formula, space group, functional, density of states at the Fermi level [per eV per atom]
Sr2CoAsN, P4/mmm, r2SCAN meta-GGA, 0.63
Ba-In-Ga-Al compound Ba2In3Ga4Al, P-4m2, r2SCAN meta-GGA, 0.25
Nb4NiRu5, C2/m, r2SCAN meta-GGA, 0.52
Sr-Pd-In-Ga compound SrPd4In2Ga, R-3m, r2SCAN meta-GGA, 0.43
scandium hafnium phosphide (ScHf2P2), P4/mbm, r2SCAN meta-GGA, 0.39
LaRhIn4, Pmma, r2SCAN meta-GGA, 0.30
V6(P3O10)(P2O7)2, P21/m, r2SCAN+U, 0.24
Ti2V4Fe3C3, C2/c, r2SCAN meta-GGA, 0.56
sodium copper antimonide (Na2CuSb2), C2/m, r2SCAN+rVV10, 0.29
TaNb12Al3, Pmmm, r2SCAN meta-GGA, 1.08
Zr-Au-Zn compound Zr3Au4Zn4, Immm, r2SCAN meta-GGA, 0.47
Rb2Ag3PaBr12, R-3m, r2SCAN+rVV10, 0.058
Sr-Cu-Ag-Ga compound Sr2Cu3AgGa4, P-4m2, r2SCAN meta-GGA, 0.46
Mn-Ru compound MnRu5, P-62m, r2SCAN meta-GGA, 0.69
scandium hafnium iridium boride (Sc2HfIr5B2), P4/mbm, r2SCAN meta-GGA, 0.20
V-Rh-Pd compound V3Rh3Pd2, Immm, r2SCAN meta-GGA, 0.81
Ni2In-type Cu2In, -, r2SCAN meta-GGA, 0.18
scandium nickel silicide (Sc6Ni18Si11), Immm, r2SCAN meta-GGA, 0.39
Zr4GeC3, P63/mmc, r2SCAN meta-GGA, 0.24
calcium aluminum germanide (Ca2AlGe), Amm2, r2SCAN meta-GGA, 0.28
Mg-Rh-Au compound Mg8RhAu2, C2/m, r2SCAN meta-GGA, 0.35
Sr4Au3Zn, Pmm2, r2SCAN meta-GGA, 0.55
Ba-Ag-In compound BaAg9In4, I4/mcm, r2SCAN meta-GGA, 0.45
Ni-Pt compound NiPt3, Pmmm, r2SCAN meta-GGA, 1.04
Pt-Fe-Al compound Pt2FeAl, Pmmm, r2SCAN meta-GGA, 0.47
Hf-Cu-Bi compound Hf3CuBi, C2/m, r2SCAN meta-GGA, 0.75
HfTa5Ru6, Cmmm, r2SCAN meta-GGA, 0.94
scandium vanadium silicide (Sc3V2Si3), P63/mcm, r2SCAN meta-GGA, 0.29
calcium platinum gallium antimonide (Ca2Pt4Ga3Sb), P-4m2, r2SCAN meta-GGA, 0.48
Sc-Hf-Ti compound ScHf2Ti3, P-62m, r2SCAN meta-GGA, 0.69
silver bismuth antimonide (Ag4BiSb), F-43m, r2SCAN meta-GGA, 0.31
tantalum aluminum carbide (Ta3AlC), Cmcm, r2SCAN meta-GGA, 0.34